First-principles data

Ca2 Hg1 (Pnma, orthorhombic)
functional: r2SCAN
mean atomic volume: 31.1 Å³ per atom